DFT results

Q: What does DFT-r2SCAN give for GaP (space group F-43m) (tensile loading in the [110] direction, uniaxial stress state)?
A: The Ga-P bond length (most elongated bond of this type) under a tensile strain of 0% is 2.361 angstrom, the Ga-P bond length (most elongated bond of this type) under a tensile strain of 1% is 2.369 angstrom, the Ga-P bond length (most elongated bond of this type) under a tensile strain of 2.5% is 2.382 angstrom, the Ga-P bond length (most elongated bond of this type) under a tensile strain of 5% is 2.406 angstrom, the Ga-P bond length (most elongated bond of this type) under a tensile strain of 7.5% is 2.431 angstrom and the Ga-P bond length (most elongated bond of this type) under a tensile strain of 10% is 2.459 angstrom.